Computed values

Within r2SCAN meta-GGA, an O atom (bonded to 2 In and 2 Zn; 3.30 Å from the defect) at an O vacancy holding one H (charge +1; as H on metal; the missing O was bonded to 2 In, 1 Ga and 1 Zn; nearest metals Ga at 1.8 Å, Zn at 2.2 Å, In at 2.6 Å, In at 2.8 Å and Ga at 3.3 Å) in InGaZnO4 (amorphous, quench rate = 270 K/ps) (remark: such values missed their lab check; a learned potential made the glass) is found to have a ¹⁷O quadrupole coupling C_Q (eQV_zz/h) of -4.70 MHz and an asymmetry parameter of the nuclear quadrupole interaction of 0.11.